First-principles data

| formula | symmetry | functional | G [GPa] | Young's modulus E [GPa] |
|---|---|---|---|---|
| Be2GeO4 | Pnma | r2SCAN meta-GGA | 82 | 201 |
| NiB4O7 | P6522, no. 179 | r²SCAN+U | 155 | 379 |
| Y3C2S | P63/mmc, no. 194 | DFT (PBEsol) | 71 | 179 |
| GaAl4 | I4/m | r2SCAN meta-GGA | 30 | 82 |